Relaxed structures from a DFT study of Hf(NMe2)4 adsorbed on a free monolayer of MoSe2

They can include metastable forms and reference structures, such as a clean host or a free molecule. Learned potentials proposed many of the starting structures, and made any amorphous part.

A slab (C8H24HfMo16N4Se32), relaxed in r2SCAN+rVV10 with the first atom held:
85
Lattice="13.2216 0 0 -6.6108 11.4502 0 0 0 27" pbc="T T F"
Se 1.653 0.954 5
Se 4.955 0.954 5.001
Se 8.259 0.953 4.996
Se 11.568 0.952 4.993
Se -0.002 3.818 4.988
Se 3.303 3.815 4.996
Se 6.608 3.816 4.997
Se 9.911 3.816 4.989
Se -1.657 6.685 4.994
Se 1.648 6.681 4.995
Se 4.956 6.681 4.996
Se 8.26 6.681 4.998
Se -3.309 9.545 5.001
Se -0.005 9.543 5
Se 3.303 9.543 4.998
Se 6.607 9.544 5.001
Mo -0.003 1.912 6.649
Mo 9.916 1.908 6.647
Mo -1.658 4.772 6.643
Mo 1.648 4.771 6.649
Mo 3.303 1.909 6.657
Mo 6.609 1.909 6.655
Mo 4.956 4.773 6.651
Mo 8.262 4.77 6.652
Mo -3.309 7.635 6.654
Mo -0.004 7.633 6.655
Mo 3.302 7.632 6.651
Mo 6.606 7.635 6.655
Mo -4.962 10.497 6.657
Mo -1.656 10.497 6.658
Mo 1.648 10.496 6.654
Mo 4.954 10.499 6.656
Se 1.647 0.957 8.312
Se 4.957 0.956 8.314
Se 8.266 0.956 8.309
Se 11.57 0.965 8.309
Se -0.013 3.821 8.301
Se 3.302 3.82 8.307
Se 6.608 3.818 8.309
Se 9.922 3.812 8.302
Se -1.658 6.675 8.309
Se 1.649 6.676 8.31
Se 4.954 6.679 8.31
Se 8.26 6.679 8.31
Se -3.31 9.542 8.314
Se -0.002 9.541 8.313
Se 3.299 9.537 8.307
Se 6.606 9.544 8.315
H 8.321 4.611 10.647
H 1.489 3.526 10.681
H 4.759 10.529 10.765
H 9.962 0.132 10.922
H 0.015 5.548 11.015
H 7.779 2.226 11.228
H 9.826 5.307 11.254
H 0.999 2.004 11.436
C 8.993 4.651 11.519
C 4.159 11.107 11.486
C 1.037 3.086 11.584
N -0.281 3.616 11.834
N 9.462 3.339 11.89
C -0.267 5.058 11.96
C 8.359 2.429 12.141
N 11.575 0.637 12.17
H -1.255 5.438 12.243
H 3.707 10.381 12.18
H 6.744 10.943 12.204
H 8.427 5.126 12.335
H 1.729 3.301 12.415
H 8.721 1.462 12.514
Hf 11.28 2.632 12.474
H 0.445 5.393 12.731
C 12.668 0.013 12.889
H 7.662 2.828 12.893
H 0.034 0.759 13.437
H 5.699 10.727 13.623
N 11.36 2.964 14.487
H 0.236 3.031 14.562
H 9.28 3 14.788
C -0.626 3.062 15.233
C 10.21 3.063 15.36
H -0.569 4.004 15.799
H 10.197 4.018 15.906
H -0.517 2.242 15.96
H 10.195 2.26 16.113

A slab (C8H24HfMo16N4Se32), relaxed in r2SCAN+rVV10 with the first atom held:
85
Lattice="13.2216 0 0 -6.6108 11.4502 0 0 0 27" pbc="T T F"
Se 1.653 0.954 5
Se 4.959 0.957 5.01
Se 8.26 0.958 5.015
Se 11.561 0.956 5.008
Se -0.008 3.821 4.998
Se 3.302 3.823 4.999
Se 6.607 3.82 5.012
Se 9.91 3.82 5.012
Se -1.658 6.686 5.01
Se 1.647 6.689 5.006
Se 4.952 6.684 5.011
Se 8.258 6.683 5.011
Se -3.309 9.547 5.011
Se -0.004 9.549 5.014
Se 3.299 9.546 5.014
Se 6.605 9.545 5.011
Mo -0.002 1.911 6.655
Mo 3.301 1.914 6.656
Mo 6.607 1.913 6.67
Mo 9.914 1.913 6.67
Mo -1.656 4.775 6.663
Mo 1.645 4.775 6.653
Mo 4.951 4.774 6.665
Mo 8.259 4.776 6.669
Mo -3.312 7.639 6.666
Mo -0.005 7.639 6.667
Mo 3.3 7.637 6.668
Mo 6.605 7.636 6.667
Mo -4.963 10.502 6.665
Mo -1.658 10.502 6.67
Mo 1.648 10.501 6.672
Mo 4.953 10.5 6.668
Se 1.652 0.969 8.315
Se 4.949 0.963 8.324
Se 8.26 0.96 8.328
Se 11.573 0.961 8.323
Se 0.003 3.813 8.311
Se 3.287 3.82 8.311
Se 6.604 3.822 8.325
Se 9.915 3.822 8.325
Se -1.658 6.685 8.32
Se 1.646 6.676 8.322
Se 4.951 6.68 8.325
Se 8.258 6.684 8.325
Se -3.313 9.548 8.325
Se -0.006 9.546 8.327
Se 3.302 9.545 8.326
Se 6.605 9.545 8.321
H -1.424 4.831 10.661
H -5.136 10.714 10.698
H 4.694 4.617 10.775
H 4.525 2.89 11.099
H 0.143 5.488 11.146
H 0.058 0.171 11.234
H 3.737 0.054 11.368
H 11.209 2.492 11.36
C 4.403 3.882 11.542
C -0.702 4.886 11.489
C -5.574 11.253 11.551
H 2.971 6.189 11.696
N -0.27 3.575 11.901
N 1.885 0.889 11.978
N 3.048 4.091 11.986
C -1.391 2.72 12.239
C 3.23 0.432 12.27
H -1.203 5.429 12.307
H 5.127 3.983 12.367
H -5.726 10.513 12.352
Hf 1.524 2.824 12.484
C 2.862 5.438 12.493
H 3.847 1.248 12.668
H 12.177 1.763 12.651
H 1.858 5.565 12.918
H 11.181 3.18 12.999
H -3.374 11.075 13.017
H 3.584 5.683 13.287
N 1.346 2.862 14.522
H 0.069 4.531 14.538
H 2.565 1.191 14.897
C 0.596 3.874 15.234
C 2.008 1.96 15.437
H -0.159 3.424 15.899
H 1.245 4.502 15.865
H 1.288 1.445 16.092
H 2.718 2.487 16.094

A slab (C8H24HfMo16N4Se32), relaxed in r2SCAN+rVV10 with the first atom held:
85
Lattice="13.2216 0 0 -6.6108 11.4502 0 0 0 27" pbc="T T F"
Se 1.653 0.954 5
Se 4.958 0.954 4.997
Se 8.266 0.952 5
Se 11.571 0.952 5.002
Se 0.004 3.813 4.995
Se 3.307 3.815 4.998
Se 6.61 3.815 4.995
Se 9.916 3.812 4.993
Se -1.649 6.679 4.989
Se 1.657 6.679 4.998
Se 4.959 6.679 5
Se 8.261 6.678 4.992
Se -3.305 9.544 4.994
Se 0.004 9.543 4.997
Se 3.309 9.542 5.002
Se 6.612 9.543 5.002
Mo -1.653 4.771 6.646
Mo 8.265 4.77 6.649
Mo -3.304 7.63 6.644
Mo 0.003 1.907 6.656
Mo 3.305 1.907 6.655
Mo 6.612 1.907 6.653
Mo 9.918 1.908 6.656
Mo 1.654 4.771 6.654
Mo 4.959 4.77 6.654
Mo 0.001 7.633 6.651
Mo 3.308 7.633 6.657
Mo 6.613 7.633 6.656
Mo -4.956 10.497 6.656
Mo -1.65 10.495 6.651
Mo 1.654 10.495 6.657
Mo 4.96 10.496 6.66
Se 1.656 0.955 8.322
Se 4.958 0.953 8.31
Se 8.263 0.955 8.313
Se 11.571 0.956 8.316
Se -0.004 3.82 8.3
Se 3.306 3.815 8.312
Se 6.616 3.818 8.306
Se 9.918 3.819 8.308
Se -1.653 6.678 8.305
Se 1.652 6.68 8.312
Se 4.96 6.676 8.314
Se 8.268 6.678 8.307
Se -3.302 9.533 8.297
Se 0 9.539 8.311
Se 3.306 9.541 8.315
Se 6.615 9.541 8.316
H 1.513 4.642 10.641
H -1.883 10.489 10.651
H 4.787 2.744 10.834
H -4.429 10.318 10.81
H 0.01 2.589 10.941
H 6.453 2.675 11.417
H 5.58 4.223 11.385
C 5.473 3.147 11.596
C 1.856 4.472 11.674
H 2.893 4.815 11.738
C -1.896 10.851 11.692
H 5.555 0.09 11.811
C -4.275 10.612 11.86
N 3.467 0.049 12.024
C 0.386 2.605 11.976
N 1.75 3.084 12.059
H -5.201 11.089 12.199
H 1.243 5.121 12.32
H -1.71 9.974 12.332
H 0.302 1.586 12.37
H -4.151 9.685 12.441
H -0.3 3.236 12.562
Hf 3.209 1.897 12.867
N 4.968 2.889 12.928
H 6.832 2.943 13.921
H 5.966 4.486 13.883
C 5.831 3.398 13.966
N 2.605 1.525 14.769
H 5.404 3.183 14.947
H -3.04 11.115 14.908
H 1.481 3.289 14.96
C 2.937 0.323 15.507
C 1.74 2.398 15.537
H 0.803 1.895 15.82
H -4.576 11.207 15.788
H 3.475 0.555 16.438
H 2.223 2.727 16.469

A slab (C8H24HfMo16N4Se32), relaxed in r2SCAN+rVV10 with the first atom held:
85
Lattice="13.2216 0 0 -6.6108 11.4502 0 0 0 27" pbc="T T F"
Se 1.653 0.954 5
Se 4.963 0.956 4.998
Se 8.267 0.956 5.001
Se 11.568 0.955 5.003
Se 0.004 3.82 4.998
Se 3.311 3.82 5.001
Se 6.615 3.823 5.004
Se 9.917 3.82 5.003
Se -1.65 6.685 5.002
Se 1.658 6.683 5.003
Se 4.962 6.681 5.007
Se 8.267 6.683 5.006
Se -3.302 9.546 5.004
Se 0.004 9.545 5.003
Se 3.309 9.543 5.006
Se 6.613 9.544 5.006
Mo 0 1.912 6.655
Mo 3.307 1.908 6.654
Mo 6.615 1.913 6.655
Mo 9.917 1.91 6.66
Mo -1.648 4.775 6.655
Mo 1.656 4.773 6.657
Mo 4.962 4.771 6.663
Mo 8.267 4.775 6.663
Mo -3.301 7.638 6.661
Mo 0.004 7.635 6.659
Mo 3.308 7.635 6.663
Mo 6.614 7.636 6.662
Mo -4.955 10.499 6.661
Mo -1.648 10.501 6.659
Mo 1.656 10.499 6.66
Mo 4.961 10.499 6.662
Se 1.651 0.959 8.311
Se 4.964 0.965 8.31
Se 8.261 0.957 8.318
Se 11.571 0.959 8.317
Se 0.003 3.819 8.313
Se 3.304 3.811 8.312
Se 6.615 3.814 8.32
Se 9.926 3.82 8.31
Se -1.649 6.681 8.316
Se 1.656 6.679 8.318
Se 4.961 6.68 8.32
Se 8.268 6.686 8.319
Se -3.3 9.549 8.319
Se 0.004 9.544 8.316
Se 3.307 9.545 8.318
Se 6.614 9.545 8.319
H 8.423 4.734 10.614
H 3.367 0.659 10.72
H -1.05 10.997 10.774
H 9.189 2.347 10.931
H 4.934 4.456 10.856
H 3.316 4.944 11.374
H 4.699 6.033 11.617
C 3.563 1.035 11.736
C 8.081 4.707 11.661
C 4.382 4.979 11.652
H 7.232 5.39 11.749
H 3.043 1.991 11.844
C -0.931 11.386 11.798
H 6.754 0.05 11.976
N 4.979 1.188 11.982
C 8.838 2.46 11.969
N 7.718 3.369 12.071
H 8.57 1.462 12.333
H 8.903 5.111 12.273
H 3.102 0.314 12.431
H -1.301 10.606 12.483
H 9.695 2.808 12.565
Hf 5.909 2.8 12.841
N 4.637 4.371 12.94
H 2.856 5.019 13.873
C 3.946 5.039 14.018
H 4.243 6.096 14.095
N 6.284 2.191 14.74
H 4.689 0.828 14.818
H 7.979 3.405 14.995
H 4.172 4.552 14.967
C 5.504 1.195 15.446
C 7.388 2.671 15.547
H 6.119 0.331 15.739
H 8.06 1.85 15.842
H 5.063 1.604 16.367
H 7.035 3.148 16.473
